At the r²SCAN level, CoBe5 (space group F-43m, #216) shows a density of states at the Fermi level of 0.42 per eV per atom.